LiAcSbH (P3m1), neutral antimony vacancy (V_Sb), 32-atom cell, chemical potentials of the pure elements by DFT (PBEsol) -> formation energy E_f 3.70 eV
CdSn7O8 (Pmm2), neutral O vacancy (site 2 of 5), 32-atom cell, from the pure elements by r²SCAN+rVV10 -> formation energy E_f 3.14 eV
ScV2Ga4 (I4/mmm), neutral Sc-on-V antisite, 28-atom cell, from the pure elements by DFT-LDA (remark: doubtful: it includes the strain energy of another functional's geometry) -> formation energy E_f -0.17 eV
ScCoNiGe2 (I-4m2), neutral scandium-on-germanium antisite defect (Sc_Ge), 25-atom cell, chemical potentials of the pure elements by HSE06 hybrid DFT (remark: doubtful: it includes the strain energy of another functional's geometry) -> formation energy E_f 2.07 eV
Ta2TiC3 (P-3m1), neutral tantalum-on-titanium antisite defect (Ta_Ti), 48-atom cell, chemical potentials of the pure elements by r²SCAN+SOC (remark: doubtful: it includes the strain energy of another functional's geometry) -> formation energy E_f 0.42 eV
Ga6N3P2As (Pm), neutral nitrogen vacancy (V_N) (site 1 of 3), 24-atom cell, chemical potentials of the pure elements by HSE06 hybrid DFT (remark: doubtful: it includes the strain energy of another functional's geometry) -> formation energy E_f 2.36 eV
In3Ga3AlAs7 (P1), neutral As-on-Ga antisite (site 2 of 3), 28-atom cell, from the pure elements by MACE-MPA-0 (machine-learned potential) -> formation energy E_f 1.58 eV
BaLaAgS3 (C2/m), neutral barium-on-lanthanum antisite defect (Ba_La), 36-atom cell, chemical potentials of the pure elements by DFT (PBEsol) -> formation energy E_f 1.97 eV